{"formula": "the reaction SiFN(CH3)2* → SiN(CH3)2* + F* on Si-terminated C49-TiSi2(021) (axes a < c < b)", "xc": "rev-vdW-DF2", "silicon-fluorine distance in the activated complex (bond being broken) [angstrom]": 1.99, "magnitude of the imaginary frequency at the transition state in the rigid-slab approximation [cm-1]": 146, "Bader charge on the adsorbate in the transition state (net) [e]": -0.47, "ΔZPE‡ (forward) [eV]": -0.06}
{"formula": "cleavage of fluorine from surface-bound SiF₃I, with SiF₂I and F both staying adsorbed, on tetragonal WSi₂(112) terminated by silicon", "xc": "rev-vdW-DF2", "silicon-fluorine distance in the activated complex (bond being broken) [angstrom]": 1.78, "magnitude of the imaginary frequency at the transition state in the rigid-slab approximation [cm-1]": 88, "Bader charge on the adsorbate in the transition state (net) [e]": -0.55, "ΔZPE‡ (forward) [eV]": -0.04}